According to HSE06 hybrid DFT, KLiCd3O4 in Cm (on the lattice of KLiZn3O4) (remark: doubtful: the result may have an error that comes from the set-up or the analysis) has a mean distance from the Cd site to its first shell of neighbours of 2.122 Å.
At the r2SCAN meta-GGA level, PbCdTe2 in C2/m shows a mean distance from the Cd site to its first shell of neighbours of 3.046 Å.
According to DFT (PBEsol), La3Zn2Cd4 in No. 12 has a mean distance from the Cd site to its first shell of neighbours of 3.109 Å.